First-principles data

[PBE+D3] AgLiS in Cmcm, (100) surface, 9.0 Å film: electron affinity = 2.98 eV
[PBEsol] HfSSe, 2D form: electron affinity = 5.04 eV
[r²SCAN] (112̄0) CuPt-ordered InGaAs₂ surface in #160, film thickness 6.2 Å: electron affinity = 4.63 eV
[PBE] (010) In₂ScAlN₄ surface in #8, film thickness 5.2 Å: electron affinity = 3.92 eV
[HSE06@PBE] (101̄1) CaCd₂Sb₂ surface in #164, film thickness 10.6 Å: electron affinity = 3.51 eV
[HSE06] Zn₂PBr in #156, 2D form, 2 monolayers: electron affinity = 3.55 eV
[HSE06@PBE] SiGe5 in I-4m2, (100) surface, 6.0 Å film, hydrogen-capped: electron affinity = 2.82 eV
[RPBE] (001) diamond-cubic Ge surface, hydrogen-terminated film, 8.6 Å thick: electron affinity = 3.65 eV
[PBEsol] (112̄0) InGaZnO₄ surface in #160, film thickness 6.6 Å: electron affinity = 4.74 eV
[revPBE] Ta2O5 in Pmmn, (010) surface, 6.6 Å film: electron affinity = 3.41 eV [expt.: Ta2O5 (phase not stated): electron affinity 3.3 eV]
[PBE0@PBE] (0001) GaInO₃ surface in #148, film thickness 9.4 Å: electron affinity = 3.85 eV
[LDA] GaS, sheet, under +1.2% of biaxial strain in its plane: electron affinity = 4.53 eV